First-principles data

Formula & Space group & System & Method & Remark & Result & experimental value \\
\hline
HfSSe & P3m1, No. 156 & sheet, 3L & LDA & - & electron affinity (EA) 5.46 eV & - \\
AsNaSr & P$\bar{6}$2m, No. 189 & neutral Sr vacancy defect ($\mathrm{Vac_{Sr}}$), pure-element reservoirs, 27-atom supercell & PBEsol & - & defect formation enthalpy ΔH$_f$ 3.79 eV & - \\
(001) β-MoNi$_4$ surface & - & film thickness 3.5 Å & PBE & doubtful: it includes the strain energy of another functional's geometry & specific surface energy 2.48 J/m² & - \\
(001) α-cristobalite O$_2$Si surface & P4$_3$2$_1$2, No. 96 & film thickness 7.0 Å & LDA & - & valence band maximum below the vacuum level 8.33 eV & O2Si (amorphous): ionisation energy 9.4 eV \\
(10$\bar{1}$0) NW surface & P6$_3$mc, No. 186 & film thickness 5.0 Å & MACE-MPA-0 (machine-learned potential) & - & specific surface energy 1.64 J/m² & - \\
chalcopyrite MgSnAs2 & I-42d & (110) surface, 4.3 Å film & PBEsol & - & specific surface energy 0.54 J/m² & - \\
In3GaAs2Sb2 & Pm & neutral Cu interstitial, 32-atom cell & r²SCAN & - & DOS within ~0.4 eV of E$_F$ 0.355 states/eV per atom & - \\
FeMnNi$_2$ & I$\bar{4}$m2, No. 119 & - & PBEsol & not the ground state & a 3.496 Å; c 7.359 Å; ρ 8.425 g/cc; avg. NN distance r$_{NN}$ 2.472 Å; minimum nearest-neighbour distance 2.472 Å & - \\
(100) AlAsIn$_2$P$_2$ surface & Imm2, No. 44 & film thickness 8.3 Å & r²SCAN & doubtful: it includes the strain energy of another functional's geometry & specific surface energy 0.74 J/m² & - \\
CoPtAl2 & P4/mmm & (110) surface, 6.4 Å film & SevenNet-0 (machine-learned potential) & - & specific surface energy 1.51 J/m² & - \\
SnSi5C6 & P3m1 & P substituting for Si (site 1 of 5), 1 in 15 & MACE-MPA-0+D3(BJ) (machine-learned potential) & - & substitutional energy 1.10 eV & - \\
NbW2MoSe8 & Pmm2 & neutral Se vacancy (site 1 of 4), 24-atom cell, from the pure elements & rSCAN & doubtful: it includes the strain energy of another functional's geometry & defect formation enthalpy ΔH$_f$ 3.23 eV & - \\